First-principles data

At the r2SCAN+rVV10 level, a surface Co atom (bonded to 7 Si, and to I of the adsorbate; 0.6 Å below the adsorbate-free surface's top heavy atom) beside reacted TiI4 (split into I3Ti (on Co and Si) and I (on Co and Si)) on adsorbate-free (111) surface of CoSi2 with Si/Co/Si as its top three atomic layers (coverage 0.91 per nm²) (remark: other products may be lower) shows a minimum bond distance r_min(Co–Si) of 2.19 Å, a max. Co-Si bond distance of 2.36 Å and a substrate–adsorbate bond distance d(Co–I) of 2.66 Å.